DFT results

hafnon (hafnium orthosilicate), W$_\text{i}$ center / DD-RSH-CAM / distance from the W atom to its nearest neighbour, O (charge +4) 1.75 Å